Q: What does r2SCAN shifted to the HSE06 gap give for RhGeTe in P2₁?
A: The refractive index at long wavelengths is 5.13, the electronic permittivity is 26.3, the refractive index at 589 nm is 4.74, the birefringence at long wavelengths is 0.155, the birefringence at 589 nm is 0.035 and the onset of direct absorption at 1 per μm is 0.60 eV.

Q: What does r2SCAN+U shifted to the HSE06 gap give for MnAgLiCl₆ in P3̄1c?
A: The refractive index at long wavelengths is 3.01, the electronic permittivity is 9.07, the refractive index at 589 nm is 1.39, the birefringence at long wavelengths is 0.138, the birefringence at 589 nm is 0.455 and the onset of direct absorption at 1 per μm is 1.01 eV.

Q: What does r2SCAN+U shifted to the HSE06 gap give for Ti₄MgLa₃O₁₂ in P1?
A: The refractive index at long wavelengths is 2.34, the electronic permittivity is 5.48, the refractive index at 589 nm is 2.47, the birefringence at long wavelengths is 0.087, the birefringence at 589 nm is 0.342 and the onset of direct absorption at 1 per μm is 1.77 eV.

Task: estimate the r2SCAN shifted to the HSE06 gap result for AlS in Pnnm.
Answer: refractive index at long wavelengths 2.30, electronic permittivity 5.27, refractive index at 589 nm 2.44, birefringence at long wavelengths 0.032, birefringence at 589 nm 0.027 and onset of direct absorption at 1 per μm 2.74 eV

Q: What does r2SCAN shifted to the HSE06 gap give for CsSc₃Se₂O₆F₆ in P3̄m1?
A: The refractive index at long wavelengths is 1.64, the electronic permittivity is 2.68, the refractive index at 589 nm is 1.66, the birefringence at long wavelengths is 0.114, the birefringence at 589 nm is 0.124 and the Abbe number is 47.

Q: What does r2SCAN shifted to the HSE06 gap give for InLaO₃ in P6₃/mmc?
A: The refractive index at long wavelengths is 1.97, the electronic permittivity is 3.90, the refractive index at 589 nm is 2.02, the birefringence at long wavelengths is 0.028, the birefringence at 589 nm is 0.030 and the Abbe number is 28.

Q: What does r2SCAN shifted to the HSE06 gap give for chalcopyrite BeSiN2 in I-42d?
A: The refractive index at long wavelengths is 2.03, the electronic permittivity is 4.12, the refractive index at 589 nm is 2.06, the birefringence at long wavelengths is 0.001, the birefringence at 589 nm is 0.001 and the Abbe number is 57.

Q: What does r2SCAN+rVV10 shifted to the HSE06 gap give for LiCsSiAs₂ in Cmme?
A: The refractive index at long wavelengths is 2.57, the electronic permittivity is 6.60, the refractive index at 589 nm is 2.97, the birefringence at long wavelengths is 0.350, the birefringence at 589 nm is 0.562 and the onset of direct absorption at 1 per μm is 1.98 eV.

Q: What does r2SCAN shifted to the HSE06 gap give for CuSbAsO₆ in C2/c?
A: The refractive index at long wavelengths is 1.96, the electronic permittivity is 3.83, the refractive index at 589 nm is 2.00, the birefringence at long wavelengths is 0.057, the birefringence at 589 nm is 0.062 and the Abbe number is 28.

Q: What does r2SCAN+rVV10 shifted to the HSE06 gap give for UYNa₂Te₄ in P2/m?
A: The refractive index at long wavelengths is 2.83, the electronic permittivity is 8.00, the refractive index at 589 nm is 2.53, the birefringence at long wavelengths is 0.500, the birefringence at 589 nm is 0.248 and the onset of direct absorption at 1 per μm is 0.87 eV.

Q: What does r2SCAN+rVV10 shifted to the HSE06 gap give for HoInSe2 in R-3m?
A: The refractive index at long wavelengths is 2.94, the electronic permittivity is 8.67, the refractive index at 589 nm is 3.43, the birefringence at long wavelengths is 0.184, the birefringence at 589 nm is 0.368 and the onset of direct absorption at 1 per μm is 2.15 eV.

Q: What does r2SCAN shifted to the HSE06 gap give for LiSnPO₅H in P1̄?
A: The refractive index at long wavelengths is 1.75, the electronic permittivity is 3.06, the refractive index at 589 nm is 1.79, the birefringence at long wavelengths is 0.039, the birefringence at 589 nm is 0.054 and the Abbe number is 27.

Task: estimate the r2SCAN+U+rVV10 shifted to the HSE06 gap result for TiNaRb₂Cl₆ in C2/m.
Answer: refractive index at long wavelengths 1.69, electronic permittivity 2.86, refractive index at 589 nm 1.72, birefringence at long wavelengths 0.014, birefringence at 589 nm 0.017 and Abbe number 31

Task: estimate the r2SCAN+rVV10 shifted to the HSE06 gap result for Al₂Na₂Sb₃ in P2₁/c.
Answer: refractive index at long wavelengths 3.19, electronic permittivity 10.2, refractive index at 589 nm 3.90, birefringence at long wavelengths 0.307, birefringence at 589 nm 0.578 and onset of direct absorption at 1 per μm 1.43 eV

Q: What does r2SCAN shifted to the HSE06 gap give for LaAgOSe in P4/nmm?
A: The refractive index at long wavelengths is 2.56, the electronic permittivity is 6.54, the refractive index at 589 nm is 2.79, the birefringence at long wavelengths is 0.022, the birefringence at 589 nm is 0.027 and the onset of direct absorption at 1 per μm is 2.22 eV.

Task: estimate the r2SCAN shifted to the HSE06 gap result for Au₃Ho₃Sb₄ in I4̄3d (remark: 4f levels left out).
Answer: refractive index at long wavelengths 4.60, electronic permittivity 21.1, refractive index at 589 nm 5.45, onset of direct absorption at 1 per μm 1.27 eV, calculated onset above band gap 0.31 eV and onset of direct absorption at 10 per μm 1.62 eV

Task: estimate the r2SCAN+rVV10 shifted to the HSE06 gap result for C14H28N12O10 in P-1.
Answer: refractive index at long wavelengths 1.69, electronic permittivity 2.86, refractive index at 589 nm 1.72, birefringence at long wavelengths 0.334, birefringence at 589 nm 0.360 and Abbe number 38

Task: estimate the r2SCAN+U shifted to the HSE06 gap result for Fe₃OF₇ in Cc.
Answer: refractive index at long wavelengths 1.62, electronic permittivity 2.62, refractive index at 589 nm 1.65, birefringence at long wavelengths 0.101, birefringence at 589 nm 0.114 and Abbe number 23

Task: estimate the r2SCAN shifted to the HSE06 gap result for BiSrO₃ in R3̄.
Answer: refractive index at long wavelengths 2.47, electronic permittivity 6.12, refractive index at 589 nm 4.30, birefringence at long wavelengths 0.136, birefringence at 589 nm 1.293 and onset of direct absorption at 1 per μm 2.09 eV

Q: What does r2SCAN shifted to the HSE06 gap give for Li₂GaAlSi₂O₈·2H₂O in P2₁?
A: The refractive index at long wavelengths is 1.53, the electronic permittivity is 2.33, the refractive index at 589 nm is 1.54, the birefringence at long wavelengths is 0.024, the birefringence at 589 nm is 0.024 and the Abbe number is 74.

Q: What does r2SCAN+rVV10 shifted to the HSE06 gap give for C18H42B20 in P-1?
A: The refractive index at long wavelengths is 1.72, the electronic permittivity is 2.97, the refractive index at 589 nm is 1.75, the birefringence at long wavelengths is 0.145, the birefringence at 589 nm is 0.163 and the Abbe number is 40.

Q: What does r2SCAN shifted to the HSE06 gap + spin-orbit coupling give for Pb₂RaSe₃ in Immm?
A: The refractive index at long wavelengths is 3.33, the electronic permittivity is 11.1, the refractive index at 589 nm is 4.14, the birefringence at long wavelengths is 0.235, the birefringence at 589 nm is 0.331 and the onset of direct absorption at 1 per μm is 1.41 eV.

Task: estimate the r2SCAN shifted to the HSE06 gap + spin-orbit coupling result for LiPoO₂Br in P2₁/m.
Answer: refractive index at long wavelengths 2.17, electronic permittivity 4.69, refractive index at 589 nm 2.27, birefringence at long wavelengths 0.131, birefringence at 589 nm 0.166 and Abbe number 14

Q: What does r2SCAN+rVV10 shifted to the HSE06 gap give for VNp₂K₂S₆ in C2/m?
A: The refractive index at long wavelengths is 2.46, the electronic permittivity is 6.03, the refractive index at 589 nm is 2.93, the birefringence at long wavelengths is 0.501, the birefringence at 589 nm is 1.084 and the onset of direct absorption at 1 per μm is 1.54 eV.

Task: estimate the r2SCAN shifted to the HSE06 gap result for Sr2MgH6 in P-3m1.
Answer: refractive index at long wavelengths 2.01, electronic permittivity 4.05, refractive index at 589 nm 2.09, birefringence at long wavelengths 0.022, birefringence at 589 nm 0.030 and Abbe number 19

Task: estimate the r2SCAN shifted to the HSE06 gap result for Pd2AuF8 in C2/m.
Answer: refractive index at long wavelengths 2.52, electronic permittivity 6.33, refractive index at 589 nm 4.35, birefringence at long wavelengths 0.354, birefringence at 589 nm 3.024 and onset of direct absorption at 1 per μm 2.12 eV

Task: estimate the r2SCAN shifted to the HSE06 gap result for Sn₂CaS₃ in P3̄m1.
Answer: refractive index at long wavelengths 3.29, electronic permittivity 10.8, refractive index at 589 nm 4.08, birefringence at long wavelengths 0.015, birefringence at 589 nm 0.349 and onset of direct absorption at 1 per μm 1.48 eV

Task: estimate the r2SCAN+rVV10 shifted to the HSE06 gap result for TlKCs₂Br₆ in Fm3̄m.
Answer: refractive index at long wavelengths 1.81, electronic permittivity 3.28, refractive index at 589 nm 1.88, onset of direct absorption at 1 per μm 2.95 eV, calculated onset above band gap 0.35 eV and onset of direct absorption at 10 per μm 3.46 eV

Task: estimate the r2SCAN shifted to the HSE06 gap result for Nd(HCO₂)₃ in R3m.
Answer: refractive index at long wavelengths 1.70, electronic permittivity 2.88, refractive index at 589 nm 1.72, birefringence at long wavelengths 0.016, birefringence at 589 nm 0.019 and Abbe number 53

Task: estimate the r2SCAN+rVV10 shifted to the HSE06 gap result for C₈H₇CuO₂S in Pc.
Answer: refractive index at long wavelengths 1.96, electronic permittivity 3.83, refractive index at 589 nm 2.06, birefringence at long wavelengths 0.400, birefringence at 589 nm 0.512 and onset of direct absorption at 1 per μm 2.62 eV

Task: estimate the r2SCAN shifted to the HSE06 gap result for YbO₂H in P2₁/m.
Answer: refractive index at long wavelengths 1.80, electronic permittivity 3.23, refractive index at 589 nm 1.82, birefringence at long wavelengths 0.066, birefringence at 589 nm 0.073 and Abbe number 51

Task: estimate the r2SCAN shifted to the HSE06 gap result for Ca3MoO6 in R-3.
Answer: refractive index at long wavelengths 2.05, electronic permittivity 4.19, refractive index at 589 nm 2.12, birefringence at long wavelengths 0.028, birefringence at 589 nm 0.031 and Abbe number 19